Simulation summary

[r2SCAN] Li8PtO6 in R-3, at 300 K: phonon frequency below which 50% of the heat is carried = 73 1/cm, phonon frequency below which 90% of the heat is carried = 244 1/cm
[r2SCAN] monoclinic SrCaLaSbO6 in #7: cell volume per atom = 14.1 Å³/atom